Computed values

initially bare amorphous HfO2 slab with 5.0 O/nm² removed and 2 F added in place of each, reaction O(surface) + 2 HF(g) → 2 F(surface) + H2O(g), 1.20 nm² supercell
functional: RPBE//r²SCAN+rVV10
remark: not checked against measurements; a rebuilt layer, which a real surface needn't reach; one patch of a glass that a learned potential made
ΔEr averaged over coverage from 0 to this value: -1.64 eV
coverage-averaged reaction energy, 2.5 nm⁻² → this coverage: -1.31 eV

anatase TiO2(001) bearing 4.7 terminal OH groups per nm², after uptake of 1.6 HCl per nm², reaction HCl(g) → HCl(surface, split or whole), 1.28 nm² supercell
functional: r²SCAN+rVV10
remark: not checked against measurements
ΔEr averaged over coverage from 0 to this value: -1.11 eV
coverage-averaged reaction energy, 0.8 nm⁻² → this coverage: -1.17 eV

4H-SiC(0001), with one H on each top Si atom, after adsorbing 3.1 HF per nm², reaction HF(g) → HF(surface, split or whole), 0.98 nm² supercell
functional: HSE06//r²SCAN+rVV10
remark: r2SCAN+rVV10 missed its lab check on metals; a rebuilt layer, which a real surface needn't reach; on the hexagonally stacked one of this polytype's two terraces
ΔEr averaged over coverage from 0 to this value: -0.84 eV
coverage-averaged reaction energy, 2.0 nm⁻² → this coverage: -0.98 eV

AlN(10-10), with one F on each top Al and one H on each top N, after replacing 2.2 N per nm² by 3 F each, reaction N(surface) + 3 HF(g) → 3 F(surface) + NH3(g), 0.93 nm² supercell
functional: r²SCAN+rVV10
remark: not checked against measurements; a rebuilt layer, which a real surface needn't reach
ΔEr averaged over coverage from 0 to this value: -2.64 eV
coverage-averaged reaction energy, 1.1 nm⁻² → this coverage: -2.96 eV

rearranged form of bare β-Ga2O3(010), after adsorbing 10.2 HF per nm², reaction HF(g) → HF(surface, split or whole), 1.37 nm² cell
functional: rev-vdW-DF2//r²SCAN+rVV10
remark: not checked against measurements; a rebuilt layer, which a real surface needn't reach
ΔEr averaged over coverage from 0 to this value: -1.48 eV
coverage-averaged reaction energy, 7.3 nm⁻² → this coverage: -1.17 eV

silicon (110), monolayer hydrogen-terminated (one H per top Si atom), after 4.8 H per nm² are replaced by bromine, reaction H(surface) + 1/2 Br2(g) → Br(surface) + 1/2 H2(g), 1.25 nm² supercell
functional: r²SCAN+rVV10
remark: this method missed its lab check on metals
ΔEr averaged over coverage from 0 to this value: -1.37 eV

initially clean amorphous Al2O3 after adsorption of 5.4 HF/nm², reaction HF(g) → HF(surface, split or whole), 1.11 nm² supercell
functional: HSE06//r²SCAN+rVV10
remark: not checked against measurements; a rebuilt layer, which a real surface needn't reach; one patch of a glass that a learned potential made; the slab may be too thin
ΔEr averaged over coverage from 0 to this value: -1.58 eV
coverage-averaged reaction energy, 2.7 nm⁻² → this coverage: -0.99 eV

Cl-adsorbed Cu(100) (θ = 11.8 Cl/nm², initially adsorbate-free surface), reaction Cl(g) → Cl(surface), 1.01 nm² supercell
functional: RPBE//r²SCAN+rVV10
remark: r2SCAN+rVV10 missed its lab check; a rebuilt layer, which a real surface needn't reach
ΔEr averaged over coverage from 0 to this value: -2.52 eV

initially bare TiN(100), after adsorbing 11.2 F per nm², reaction HF(g) → F(surface) + 1/2 H2(g), 0.71 nm² cell
functional: r²SCAN+rVV10
remark: not checked against measurements; the slab may be too thin
ΔEr averaged over coverage from 0 to this value: -1.50 eV

2×1 dimer-reconstructed (100) face of Si0.5Ge0.5, with one Cl bonded to each dimer atom, once it has adsorbed 6.5 × 10¹⁴ O cm⁻², reaction O(g) → O(surface), 1.23 nm² supercell
functional: HSE06//r²SCAN+rVV10
remark: r2SCAN+rVV10 missed its lab check on metals; a rebuilt layer, which a real surface needn't reach; one random arrangement of the alloy
ΔEr averaged over coverage from 0 to this value: -6.38 eV

F-adsorbed Mo(110) (θ = 14.3 F/nm², initially adsorbate-free surface), reaction 1/2 F2(g) → F(surface), 0.84 nm² supercell
functional: RPBE//r²SCAN+rVV10
remark: r2SCAN+rVV10 missed its lab check
ΔEr averaged over coverage from 0 to this value: -3.53 eV
coverage-averaged reaction energy, 10.7 nm⁻² → this coverage: -3.21 eV

N-adsorbed Al(110) (θ = 6.7 N/nm², initially adsorbate-free surface), reaction N(g) → N(surface), 0.90 nm² supercell
functional: r²SCAN+rVV10
remark: this method missed its lab check; a rebuilt layer, which a real surface needn't reach
ΔEr averaged over coverage from 0 to this value: -6.72 eV

Ir(111), with a quarter layer of O in fcc hollows (2×2), after adsorbing 7.9 Cl per nm², reaction 1/2 Cl2(g) → Cl(surface), 1.02 nm² supercell
functional: r²SCAN+rVV10
remark: this method missed its lab check
ΔEr averaged over coverage from 0 to this value: -1.41 eV
coverage-averaged reaction energy, 3.9 nm⁻² → this coverage: -1.08 eV

β-Si3N4(0001) with 6.0 OH and 6.0 NH per nm², after replacing 6.0 OH per nm² by F, reaction OH(surface) + 1/2 F2(g) → F(surface) + 1/2 O2(g) + 1/2 H2(g), 1.50 nm² cell
functional: r²SCAN+rVV10
remark: not checked against measurements; the starting surface has a lower form
ΔEr averaged over coverage from 0 to this value: -0.72 eV

initially bare W(110), after adsorbing 10.6 O per nm², reaction H2O(g) → O(surface) + H2(g), 0.85 nm² cell
functional: RPBE//r²SCAN+rVV10
remark: r2SCAN+rVV10 missed its lab check
ΔEr averaged over coverage from 0 to this value: -1.33 eV

hydroxylated bixbyite In2O3 (111) slab, 3.4 bridging OH per nm², 2.3 OH per nm² replaced by F, reaction OH(surface) + HF(g) → F(surface) + H2O(g), 1.78 nm² supercell
functional: rev-vdW-DF2//r²SCAN+rVV10
remark: not checked against measurements
ΔEr averaged over coverage from 0 to this value: -0.33 eV
coverage-averaged reaction energy, 1.1 nm⁻² → this coverage: -0.29 eV